Simulation summary

diamond cubic Si (space group Fd-3m), Sb on Si's site next to interstitial F, charge 0 by DFT (r2SCAN) (remark: such values missed their lab check; one k-point can split like atoms by about 0.3 eV; the frozen core may make Si's shifts 10 to 20% too large) => initial-state Si 2p core-level shift ΔE_B with respect to the perfect crystal for the atom at 0.5 Å from the defect centre 0.48 eV, initial-state E_B(defective) − E_B(pristine) for Si 2p, averaged over 3 atoms 2.5 Å from the defect center -0.21 eV, initial-state E_B(defective) − E_B(pristine) for Si 2p, averaged over 3 atoms 3.9 Å from the defect center -0.09 eV, initial-state E_B(defective) − E_B(pristine) for Si 2p, averaged over 3 atoms 4.0 Å from the defect center 0.29 eV, initial-state E_B(defective) − E_B(pristine) for Si 2p, averaged over 3 atoms 4.5 Å from the defect center -0.11 eV, initial-state Si 2p core-level shift ΔE_B with respect to the perfect crystal for the atom at 4.6 Å from the defect centre 0.06 eV
low quartz (SiO₂), Fᵢ defect, charge state -1 by DFT (r2SCAN) (remark: such values missed their lab check; the frozen core may make Si's shifts 10 to 20% too large) => initial-state Si 2p core-level shift ΔE_B with respect to the perfect crystal for the atom at 3.6 Å from the defect centre -1.16 eV, initial-state Si 2p core-level shift ΔE_B with respect to the perfect crystal for the atom at 4.7 Å from the defect centre -1.20 eV
4H-SiC (space group P63mc), As on Si's site next to interstitial C, 4H polytype, charge -1, on the Si site with 4 C at 1.89 to 1.90 Å by DFT (r2SCAN) (remark: such values missed their lab check; the frozen core may make Si's shifts 10 to 20% too large) => initial-state Si 2p core-level shift ΔE_B with respect to the perfect crystal for the atom at 2.3 Å from the defect centre -0.61 eV, initial-state Si 2p core-level shift ΔE_B with respect to the perfect crystal for the atom at 2.7 Å from the defect centre -0.60 eV, initial-state Si 2p core-level shift ΔE_B with respect to the perfect crystal for the atom at 2.9 Å from the defect centre -0.68 eV, initial-state Si 2p core-level shift ΔE_B with respect to the perfect crystal for the atom at 3.1 Å from the defect centre -0.68 eV, initial-state Si 2p core-level shift ΔE_B with respect to the perfect crystal for the atom at 3.2 Å from the defect centre -0.47 eV, initial-state Si 2p core-level shift ΔE_B with respect to the perfect crystal for the atom at 3.3 Å from the defect centre -0.48 eV